DFT results

PBEsol run on half-Heusler RuVSb, (110)-oriented surface, 12.7 Å film finished: CBM depth below vacuum = 4.1 eV
PBEsol run on tetragonal NiRuScSi2 in I-4m2, (100)-oriented surface, 5.8 Å film finished: N(E) within ~0.2 eV of EF = 0.607 states/eV per atom
LDA run on monoclinic PbCaSr2Te4 in P2/m, neutral vacancy on the lead sublattice, 32-atom cell, from the pure elements (remark: doubtful: it includes the strain energy of another functional's geometry) finished: defect formation enthalpy ΔHf = 3.2 eV
r²SCAN run on monoclinic Pd2PtSrAs in C2/m, barium substituting for strontium, 1 in 6 finished: N(E) within ~0.4 eV of EF = 0.442 states/eV per atom
HSE12s run on Ti5In3 in Cmmm finished: N(E) within ~0.4 eV of EF = 0.768 states/eV per atom
r²SCAN run on orthorhombic Cd3BeTe2Se2 in Cmm2 finished: Hill shear modulus = 19.08 GPa, Young's modulus (Voigt–Reuss–Hill average) = 50.81 GPa, BeCd3Se4–BeCd3Te4 mixing energy (P-43m endmembers as reference) = 17.68 meV atom⁻¹, polycrystalline Poisson's ratio ν (Hill average) = 0.332, longitudinal sound velocity vl (polycrystalline) = 3.701 km s⁻¹, S-wave velocity of the polycrystalline material = 1.858 km s⁻¹
r²SCAN run on trigonal ordered Ba0.25Ca0.75Al2 in P3m1, neutral antisite calcium on the aluminum sublattice (site 2 of 4), 36-atom cell finished: N(E) within ~0.4 eV of EF = 0.459 states/eV per atom
r²SCAN run on NdO2 in C2/m finished: volume = 14 A^3/atom
r²SCAN run on Cs2RbK2CuSb2 in R-3m, neutral Rb vacancy, 32-atom cell, from the pure elements finished: defect formation enthalpy ΔHf = 0.9 eV
AM05 run on Nb2SC MAX phase finished: N(E) within ~0.2 eV of EF = 0.446 states/eV per atom
r2SCAN+D3(BJ) run on triclinic MoNbS3Se in P1, antimony substituting for selenium, 1 in 6 finished: substitutional energy = 1.7 eV
r²SCAN run on rhombohedral CoFe6 in R-3, (11-20)-oriented surface, 15.7 Å film (remark: doubtful: it includes the strain energy of another functional's geometry) finished: surface energy γ = 2.7 J m⁻²
HSEsol run on sudovikovite (PtSe2), neutral interstitial nitrogen atom, 27-atom cell finished: N(E) within ~0.4 eV of EF = 0.159 states/eV per atom
PBEsol run on monoclinic AlAg4 in C2/m, palladium substituting for silver, 1 in 24 finished: substitutional energy = -0.7 eV
LDA run on Mg8SiSn3 in Pm-3m (remark: without LO-TO splitting) finished: highest-frequency Γ mode without LO–TO splitting = 298 cm⁻¹
LDA run on tetragonal PdTiZr in P4/mmm finished: N(E) within ~0.2 eV of EF = 0.773 states/eV per atom
MACE-MPA-0 (machine-learned potential) run on monoclinic AlAuSeS in Cm finished: Hill shear modulus = 22.84 GPa, Young's modulus (Voigt–Reuss–Hill average) = 61.86 GPa, maximum phonon frequency at Γ (simulation cell) = 399.5 cm⁻¹, AuAlS2–AuAlSe2 mixing energy (R-3m endmembers as reference) = 3.704 meV atom⁻¹, polycrystalline Poisson's ratio ν (Hill average) = 0.354, longitudinal sound velocity vl (polycrystalline) = 3.963 km s⁻¹
PBEsol run on tetragonal CuScRa2O4 in P4/mmm, tin substituting for scandium, 1 in 4 (remark: doubtful: the moment doesn't fit the electron count, so bands are partly filled on this k-mesh) finished: net μ_spin per cell = 0.778 μ_B, largest on-site spin moment = 0.017 μ_B
HSE06 run on tetragonal AuAgRb2H6 in I4/mmm, (100)-oriented surface, 5.8 Å film finished: surface energy γ = 0.1 J m⁻²
r2SCAN+rVV10 run on orthorhombic ordered InSe0.5S0.5 in Imm2, two-dimensional structure, 2 layers finished: ionization energy = 6.1 eV
PBEsol run on cubic SnPo in F-43m, (110)-oriented surface, 10.2 Å film (remark: doubtful: the cells may differ in a second way, such as a distortion that only some of them made, so their differences needn't come from the stated change) finished: surface energy γ = 0.1 J m⁻²
MACE-MPA-0+D3(BJ) (machine-learned potential) run on monoclinic ZrSnBr6 in C2/m finished: E_form = -1.4 eV per atom
HSE06 run on BaPd3Ga2 in P6/mmm, Zn substituting for Pd, 1 in 18 finished: substitutional energy = 1.8 eV
r²SCAN run on PdAuAg in C2 finished: calculated band-gap energy = 0.0 eV